Simulation summary

DD-r2SCANH gives Rb₂SnH₅F (space group I4mm, no. 107) (+2.25% uniaxial strain parallel to [100]) a strong optical absorption onset E_onset at 10 μm⁻¹ of 7.007 eV, a reflectance at 589 nm of 5.326 %, an index of refraction n for 589 nm light of 1.600, an imaginary refractive index (589 nm) of 0.000, an index of refraction n for 193 nm light of 1.912 and an imaginary refractive index (193 nm) of 0.066. DFT-r2SCAN predicts that hexagonal calcium dihydride (input structure in space group P63/mmc) has a strong optical absorption onset E_onset at 10 μm⁻¹ of 2.988 eV, a reflectance at 589 nm of 16.16 %, an index of refraction n for 589 nm light of 2.344, an imaginary refractive index (589 nm) of 0.000, an index of refraction n for 193 nm light of 1.251 and an imaginary refractive index (193 nm) of 1.795. r2SCAN+D3(BJ) gives H₈TiN₂F₆ (space group P3̄m1, no. 164) a strong optical absorption onset E_onset at 10 μm⁻¹ of 5.593 eV, a reflectance at 589 nm of 5.340 %, an index of refraction n for 589 nm light of 1.601, an imaginary refractive index (589 nm) of 0.000, an index of refraction n for 193 nm light of 1.328 and an imaginary refractive index (193 nm) of 1.187. B3LYP predicts that cubic antiperovskite Ca₃GeO (1 GPa) has a strong optical absorption onset E_onset at 10 μm⁻¹ of 1.432 eV, a reflectance at 589 nm of 33.90 %, an index of refraction n for 589 nm light of 3.393, an imaginary refractive index (589 nm) of 1.110, an index of refraction n for 193 nm light of 1.047 and an imaginary refractive index (193 nm) of 1.770.